Calculated properties

MgV4AlC2 (P-6m2), neutral Al vacancy, 32-atom cell, from the pure elements | optB88-vdW (remark: doubtful: it includes the strain energy of another functional's geometry) | formation energy: 2.83 eV
monoclinic Cu4Al7NiO16 (P2/m), distant pair | PBEsol (remark: doubtful: the cells may differ in a second way, such as a distortion that only some of them made, so their differences needn't come from the stated change) | interaction energy of the pair (negative for attraction): 0.073 eV
tetragonal VZn8 (I4/mmm) | HISS | computed band gap: 0.00 eV
trigonal Rh7Pt2 (P-31m), (0001) slab, d_slab = 13.2 Å | r2SCAN | mean distance to the nearest neighbour: 2.680 Å | distance between the film's outermost nuclei: 11.01 Å | shortest distance between two atoms: 2.668 Å
monoclinic Pd7Cu3 (C2/m), neutral O interstitial (O_i), 30-atom host supercell | HSE06 | density of states within about 0.4 eV of the Fermi level: 0.597 states/eV per atom
trigonal Ru3Ir2Co (P-3m1), (10-10) slab, d_slab = 4.6 Å | LDA | density of states within about 0.2 eV of the Fermi level: 1.668 states/eV per atom | spin polarisation near the Fermi level: 6.60 % | largest spin moment on one atom: 1.474 μB
trigonal CaFeTeO6 (P312), neutral O self-interstitial (O_i), 27-atom host supercell | r²SCAN0 (remark: doubtful) | computed widest gap near the Fermi level: 2.486 eV
triclinic Mg3MnSn2Br18 (P-1) | r2SCAN (remark: doubtful) | mean electron effective mass: 2.54 electron masses
In7P2Sb5 (P1), neutral Sb vacancy (site 4 of 5), 28-atom cell, from the pure elements | PBEsol | formation energy: 2.03 eV
triclinic As2Te3 (arsenic telluride) (P-1), substitutional Si impurity at the As site (SiAs), 1 of 14 replaced | HSE06+D3(BJ) | computed widest gap near the Fermi level: 0.387 eV | computed gap between filled and empty levels: 0.000 eV [measured: undoped As2Te3 (amorphous): optical gap 0.83 eV (300 K, liquid quenched)]
tetragonal Pb3S2Se (P4/mmm), substitutional Al impurity at the Pb site (AlPb) (next to 5 S and 1 Se), 1 of 12 replaced | r2SCAN (remark: doubtful) | substitution energy: -0.26 eV
tetragonal Tb2BiO2 (I4/mmm) | r2SCAN | density of states within about 0.2 eV of the Fermi level: 0.659 states/eV per atom | spin polarisation near the Fermi level: -81.86 % | largest spin moment on one atom: 5.868 μB
NbSn2Se5S (Cm) | HISS (remark: doubtful: it includes the strain energy of another functional's geometry) | energy of mixing from NbSn2S6 and NbSn2Se6 in the C2/m structure: -8.312 meV/atom
rhombohedral Ca4LaY3Te8 (R-3m), substitutional S impurity at the Te site (STe) (next to 3 Ca, 1 La and 2 Y), 1 of 16 replaced | r2SCAN | density of states within about 0.4 eV of the Fermi level: 0.429 states/eV per atom
Cu2InFeSe4 (I-42m), Cd substituting for Cu, 1 in 8 | AM05 | density of states within about 0.4 eV of the Fermi level: 0.499 states/eV per atom | spin polarisation near the Fermi level: -32.88 % | net spin moment of the cell: 16.77 μB | largest spin moment on one atom: 3.259 μB
Mg3Rh2NiIn3 (P-62m) | r²SCAN+rVV10 | formation energy: -0.33 eV per atom
BaCaRh2Ge2 (P4mm), Sb substituting for Ge (site 2 of 2), 1 in 8 | r2SCAN | lattice constant a: 4.179 Å | lattice constant c: 8.555 Å | mean distance from the doped site to its 4 nearest neighbours: 2.622 Å | change in volume per atom: 1.284 %
orthorhombic FeSeO4 (iron(II) selenate) (Pmn21), substitutional N impurity at the O site (NO) (site 1 of 3), 12.5% N doping | r²SCAN+rVV10 (remark: not the ground state) | net spin moment of the cell: 9 μB | largest spin moment on one atom: 3.798 μB
hexagonal NbWIr6 (P-6m2) | PBEsol | density of states within about 0.4 eV of the Fermi level: 0.458 states/eV per atom
orthorhombic LuVO4 (lutetium orthovanadate) (Cmcm), substitutional Ti impurity at the vanadium site (Ti_V), 1 of 6 replaced | r2SCAN | lattice constant a: 5.778 Å | lattice constant b: 8.601 Å | lattice constant c: 6.931 Å | mean distance from the doped site to its 4 nearest neighbours: 1.812 Å | change in volume per atom: 0.423 %
ZrF4 (zirconium tetrafluoride), neutral vacant Zr site (VZr) in a sheet, 40-atom host supercell | HSE06 | electron affinity: 9.81 eV
orthorhombic PtAg (Pmmn), (010) slab, d_slab = 11.8 Å | HSEsol+SOC (remark: doubtful: it includes the strain energy of another functional's geometry) | surface energy: 1.27 J/m²
hexagonal ordered ScTe0.5S0.5 (P63/mmc) | PBEsol | volume: 20.2 Å³ per atom
As2O3 (C2), sheet, 4 layers | HSE06+D3 | computed band gap: 4.79 eV [measured: bulk As2O3 (monoclinic, P21/c): band gap 4.0 eV]
VMo4 (C2/m), (100) surface, 18.9 Å film | WC | density of states within about 0.2 eV of the Fermi level: 0.695 states/eV per atom
tetragonal RhCo8 (I4/mmm), (100) slab, d_slab = 11.2 Å | r2SCAN | net magnetic moment: 1.81 μB per atom
monoclinic Rb2TiBr4I2 (C2/m), (010) slab, d_slab = 11.2 Å | HSE06 | computed band gap: 2.42 eV
rhombohedral MgLuAlO4 (R3m), (11-20) slab, d_slab = 6.7 Å | HISS | computed band gap: 5.68 eV
trigonal NiAuAgIn2 (P3m1), neutral vacant In site (VIn) (next to 3 Ag, 3 Au, 3 In and 2 Ni), 30-atom host supercell | r2SCAN | density of states within about 0.4 eV of the Fermi level: 0.483 states/eV per atom
monoclinic Sn4HgSe5 (C2/m) | MACE-MPA-0 (machine-learned potential) | bulk modulus: 47 GPa
Mg2Au4AgAl (R-3m), (11-20) surface, 9.1 Å film | HSE06 | density of states within about 0.2 eV of the Fermi level: 0.268 states/eV per atom
tetragonal WRh2 (I41/amd), (101) slab, d_slab = 7.6 Å | HSE06 | work function: 4.58 eV